Simulation summary

Rb2TiHF7 in P21/m by r2SCAN -> cell volume per atom 16 A^3/atom